We ran a mean-field microkinetic model on r2SCAN+rVV10//rev-vdW-DF2 (worse than guessing on published processes) on three-step thermal ALD of Ru on the Ru(0001) surface with sequential Ru(CO)5, O2 and NH3 exposures (doses: 10 Pa for 2 s then 100 Pa for 10 s then 100 Pa for 10 s, with 5 s purges) (remark: this model missed its lab check; the model has no sink for the precursor's carbon, so any that stays limits growth) and found that its ALD window lower temperature limit, 50–400 °C scan is 100 °C. We ran a mean-field microkinetic model on rev-vdW-DF2 (worse than guessing on published processes) on the Rh(cod)Cp/purge/N2H4/purge cycle for thermal ALD of Rh on Rh(100) (doses: 10 Pa for 2 s then 100 Pa for 10 s, with 5 s purges, cod: 1,5-cyclooctadiene) (remark: this model missed its lab check; the model has no sink for the precursor's carbon, so any that stays limits growth; rests on which adsorbates are assumed to crowd each other; the precursor may go on decomposing, so the real window may end far lower; near this end, the cycles swing, perhaps falsely, and their mean is taken) and found that its ALD window lower temperature limit, 50–400 °C scan is 400 °C.